Simulation summary

We ran r2SCAN on SnIrCl5 (P21) and found that its K0 is 8 GPa. We ran r2SCAN on the (30-31) surface of Zr3Al (P63/mmc) and found that its work function φ is 3.64 eV. When hexagonal Sc1 Te1 (P6₃/mmc, #194) is calculated with r2SCAN+rVV10, the relative area of the {0001} form in the equilibrium morphology is 0.0 %. When triclinic O3 Rb2 Ti1 (P1̄, #2) is calculated with r2SCAN, the cell volume per atom is 20.2 Å3/atom. When orthorhombic C1 N1 O1 Rb1 (Ima2, #46) is calculated with r2SCANh, the magnetization M is 0.00 Bohr magnetons per atom. We ran r2SCAN on tetragonal ordered Ge₀.₅Si₀.₅O₂ (I4̄, #82) and found that its density is 2.98 g cm⁻³, its energy relative to competing phases is 50 meV per atom and its energy of cohesion is 5.69 eV atom⁻¹. When the (112̄1) trigonal Al1 N1 Si1 Te2 surface (P3m1, #156) is calculated with r2SCAN+rVV10, the γ_surf is 0.35 J/m2. We ran r2SCAN on the (023) surface of YRhO3 (Cmcm) (remark: may be polar) and found that its γ_surf is 1.91 J/m2. We ran r2SCAN with independent particles and HSE06's gap, at long wavelengths on hexagonal Ba2 Nb1 O6 Zr1 (P6̄m2, #187) (gap: HSE06, wavelength: 589, thickness: 500) and found that its n(0) (IPA) is 2.22 and its zero-frequency birefringence at the independent-particle level is 0.236. When monoclinic Fe1 Si1 (C2/m, #12) is calculated with r2SCAN, the calculated E_gap is 0.00 eV. In experiments on Fe1 Si1 (cubic), the band gap is 0.06 eV (approximate, at or below 100 K; gap disappears on warming). We ran HSE06 on orthorhombic O9 Sb1 Ta3 (Pnma, #62) and found that its calculated E_gap is 3.41 eV. We ran r2SCAN on orthorhombic Al2 Ir3 Ta1 (Pmma, #51) and found that its formation energy is -0.79 eV atom⁻¹. We ran r2SCAN on the (0001) surface of Al8C3N4 (R-3m) and found that its γ_surf is 1.13 J/m2. When tetragonal Re1 V2 (I4/mmm, #139) is calculated with r2SCAN, the density is 11.77 g cm⁻³, the energy relative to competing phases is -10 meV per atom, the energy of cohesion is 6.02 eV atom⁻¹ and the density of states at the Fermi level is 0.44 per eV per atom. When the (100) cubic Ga4 Mn1 surface (Im3̄m, #229) is calculated with r2SCAN, the γ_surf is 1.52 J/m2. We ran r2SCAN on Ba2MgZnAs2F2 (P-4m2) and found that its magnetization M is 0.00 Bohr magnetons per atom. When cubic Hf1 O8 Th3 (Pm3̄m, #221) is calculated with HSE06, the calculated E_gap is 4.73 eV. When Rb2SnTe4 (P-1) is calculated with r2SCAN+rVV10, the magnetization M is 0.00 Bohr magnetons per atom. When rhombohedral SnH₆C₂P₂O₆ (R3̄, #148) is calculated with HSE06, the calculated E_gap is 6.55 eV. When the (101) MnP-type PtSi surface is calculated with r2SCAN, the work function φ is 5.05 eV. As measured, PtSi (Pnma) has a work function of 5.4 eV (300 K). We ran r2SCAN+rVV10 on tetragonal Pr2 Se2 Te1 (I4̄2d, #122) (remark: 4f levels left out) and found that its calculated E_gap is 1.24 eV. When triclinic Ge11 Li1 Mn11 O36 S1 (P1, #1) is calculated with HSE06, the calculated E_gap is 2.04 eV. When rhombohedral Au2 C2 Ta3 (R3̄m, #166) is calculated with r2SCAN, the cell volume per atom is 14.1 Å3/atom. We ran r2SCAN+rVV10 on CsCuSnS3 (C2/c) and found that its density is 4.29 g cm⁻³, its energy relative to competing phases is 1 meV per atom and its energy of cohesion is 3.72 eV atom⁻¹. We ran HSE06 on rhombohedral ordered W₀.₅Mo₀.₅O₃ (R3m, #160) and found that its calculated min. direct gap is 3.49 eV, its density is 5.58 g cm⁻³ and its energy relative to competing phases is 21 meV per atom. We ran G₀W₀@r2SCAN on tetragonal ordered Cs₀.₅Li₀.₅Al₂SbTe₂ (I4̄m2, #119) and found that its one-shot GW band gap is 2.29 eV. When the (011̄5) rhombohedral Fe3 N4 Ti1 surface (R3̄m, #166) is calculated with r2SCAN, the γ_surf is 0.96 J/m2. We ran r2SCAN on tetragonal B2 Ba1 N2 Pd1 Rh1 Sr1 (P4̄m2, #115) and found that its formation energy is -0.92 eV atom⁻¹. We ran r2SCAN on rhombohedral Co1 Hf3 Te6 (R3̄, #148) and found that its density is 8.33 g cm⁻³, its energy relative to competing phases is 98 meV per atom, its energy of cohesion is 4.54 eV atom⁻¹ and its density of states at the Fermi level is 0.36 per eV per atom. We ran r2SCAN+rVV10 on cubic Cl9 In7 (Pa3̄, #205) and found that its cell volume per atom is 27.3 Å3/atom. When Cu16B15PS32 (P-4) is calculated with r2SCANh, the cell volume per atom is 14.4 Å3/atom. We ran r2SCAN+rVV10 on tetragonal Ge (P4₂/ncm, #138) and found that its K0 is 71 GPa. In the lab, Ge (diamond, Fd-3m) shows a bulk modulus of 75 GPa (300 K).